DFT results

Crystal  Space group  Case  Theory  Remark  Result
CsBr₂  I4/mmm, No. 139  (110) surface, 6.9 Å slab  HSE06  -  electron affinity χ 2.98 eV
MgAgZn₂Se₄  I4̄2m, No. 121  -  optB88-vdW  -  average DOS within approximately ±0.4 eV of the Fermi level 0.507 states/eV per atom
FePtPdNi  I-4m2  -  PBEsol  -  longitudinal sound speed in the polycrystalline material 5.153 km/s; polycrystalline transverse sound velocity 2.696 km/s; elastic Debye temperature θD 381.7 K
BeTlSbCl6  P3  sheet, 1 layer  rev-vdW-DF2  -  heat of formation -1.09 eV atom⁻¹
Ti₅Ni₆Al  Immm, No. 71  (001) surface, 6.0 Å slab  PBEsol  -  average DOS within approximately ±0.2 eV of the Fermi level 0.956 states/eV per atom
CaBi₂O₆  P3̄1m, No. 162  La_Ca defect, site fraction 1/6  r2SCAN+rVV10  -  calculated largest eigenvalue gap in the neighborhood of the Fermi level 1.520 eV; calculated energy of the lowest unoccupied state relative to the highest occupied state 0.000 eV
Pb3O4  P42/mbc  Tl substituting for Pb (3-fold site), 1 in 12  LDA  doubtful: it includes the strain energy of another functional's geometry  substitution energy E_sub 1.85 eV
Cd8SeS3Te4  Pm  -  PBEsol  -  volume per atom 29.7 Å³/atom
TaNbMoP₃  Cm, No. 8  (010) surface, 8.2 Å slab  HSE06  doubtful: it includes the strain energy of another functional's geometry  surface formation energy 2.71 J/m2
SrAgTeF  P4/nmm, No. 129  (100) surface, 10.7 Å slab  r2SCAN+SOC  -  electron affinity χ 2.31 eV
ZrRhCuSi₂  I4̄m2, No. 119  V_Cu× defect, 25-atom host supercell  rMS-RPBEl  -  average DOS within approximately ±0.4 eV of the Fermi level 0.479 states/eV per atom
GaAl₂As₃  P6₃mc, No. 186  (101̄0) surface, 3.5 Å slab  HSE06  -  average distance from each atom to its closest neighbor 2.398 angstrom; film thickness t from the outermost nuclear positions 1.810 angstrom; minimum atomic pair distance r_min 2.395 angstrom
BaZnBiSb  I4/mmm, No. 139  (100) surface, 4.5 Å slab  HSE06  -  calculated bandgap 0.72 eV
Pb₂SO₅  C2/m, No. 12  -  r2SCAN  -  static εr 24.7
SeO₂  Pmc2₁, No. 26  P_Se defect (site 2 of 2), site fraction 1/8  r2SCAN+D3(BJ)  -  substitution energy E_sub -2.16 eV
Sr₂AlGeP  P2₁/m, No. 11  -  PET-OMAD-S (machine-learned potential)  -  Hill shear modulus 19.65 GPa; polycrystalline Young's modulus (Hill) 49.35 GPa; polycrystalline Poisson's ratio ν (Hill average) 0.255; longitudinal sound speed in the polycrystalline material 4.043 km/s; polycrystalline transverse sound velocity 2.317 km/s; elastic Debye temperature θD 253.1 K
Cs₂Sn₂Bi₂I₃Br₉  P1, No. 1  -  PBEsol  -  calculated bandgap 2.28 eV
Ga₈Te₃Se₅  Pm, No. 6  Cuᵢ× defect, 32-atom supercell, referenced to the pure elements  TM  doubtful: it includes the strain energy of another functional's geometry  E_f 1.79 eV
WMo₆  I4/mmm, No. 139  -  r2SCAN  -  volume per atom 15.7 Å³/atom
YTlGeBr₆  -  slab model of the (112̄0) surface, film thickness ~14 Å, plane indexed on the ordered lattice  HISS  -  ionization energy 7.20 eV
Sb₂S₃  P2₁/c, No. 14  2D sheet, 1L  LDA  -  ionization energy 5.69 eV
W2Mo3S4Se6  Cm  -  rev-vdW-DF2  doubtful  CBM effective mass 0.68 m₀
LaLuSc₂O₆  Imm2, No. 44  Mg_Sc defect, site fraction 1/6  r2SCAN  -  total spin magnetic moment of the cell 0.966 μB; largest local spin magnetic moment μ_spin 0.197 μB
ZrSnS4  -  neutral Zr vacancy in a sheet, 36-atom cell, from the pure elements  LDA  doubtful: it includes the strain energy of another functional's geometry  E_f 6.62 eV